Computed values

Within r2SCAN-D4//PBE0-D3(BJ), the gas-phase reaction Al(C2H5)2Cp → AlH(C2H5)Cp + C2H4 (remark: the same calculation in ωB97M-V missed its lab check on main-group barriers) is found to have an activation enthalpy at 298 K (one step) of 141.7 kJ mol⁻¹.
Within PBEsol, a 4-atom Cu cluster on Mo(110) (unreacted with the surface) (remark: the same calculation in r2SCAN+rVV10 missed its lab check) is found to have an energy of the heaped or upright form less the flat-lying form of 1.30 eV.
Shear displacement of 1/2[1-10] across the (111) slip plane in ZnTe [#216] (glide set) was studied in r²SCAN, where its length of the slip vector, b equals 4.324 angstrom.
Br atom loss from gaseous MoBr(CO) to form Mo(CO) was studied in PBE0-D3(BJ)//ωB97X-D3(BJ) (remark: not checked against measurements), where its bond strength (BDE, 0 K) equals 4.17 eV.
Within RPBE-D3//r2SCAN+rVV10, Si2Cl6 adsorbed on hydroxylated monoclinic ZrO2(-111) with 4.5 × 10¹⁴ bridging OH per cm² (associative (non-dissociative) adsorption at 0.75 nm⁻²) (remark: not checked against measurements; partly dissociated, with a bond stretched by over 18%; a bond of the surface opens) is found to have an adsorption energy (negative if bound) of -1.86 eV.
amorphous Si3N4 with one added K atom (net charge +1, Fermi energy at midgap, cell average over ground-state sites) was studied in PBEsol on r2SCAN geometries (remark: not checked against measurements; a learned potential made the glass; the guest binds to a flaw of the glass in some cells; the glass settled further in some cells), where its solution energy referenced to bulk K equals -0.63 eV and its solution energy (atomic K reference) equals -1.56 eV.
Rh_{Si} in GeSi3 [#115] (ordered alloy, 1c site with 4 Si nearest neighbors at an average distance of 2.36 Å) was studied in DD-RSH-CAM (remark: less sure for a partly filled d or f shell; a charge may not be stable; this method missed its lab check), where its charge-state transition level (+1/0) referenced to the VBM equals 0.43 eV, its charge-state transition level (+1/0) under the CBM equals 0.46 eV, its charge-state transition level (0/-1) referenced to the VBM equals 0.64 eV and its charge-state transition level (0/-1) under the CBM equals 0.25 eV.
Within scalar-relativistic Hartree-Fock, a single gas-phase pair of neutral Sc and As atoms (lowest electronic state found, relative to the separated-atom limit) (remark: not checked against measurements) is found to have an interaction energy at a separation of 0.25 Å of 7601.1 eV, an interaction energy at a separation of 0.3 Å of 4938.3 eV, an interaction energy at a separation of 0.35 Å of 3397.5 eV, an interaction energy at a separation of 0.4 Å of 2439.7 eV, an interaction energy at a separation of 0.45 Å of 1729.0 eV and an interaction energy at a separation of 0.5 Å of 1235.0 eV.